Calculated properties

Compound, Symmetry, Case, Functional, Energy of formation [eV]
monoclinic YVF7 (yttrium vanadium fluoride), P21/c, "v_F^0, lattice site 4e, (x, y, z) = (0.04, 0.74, 0.95), at the F-rich chemical potential", r²SCAN+U, 3.55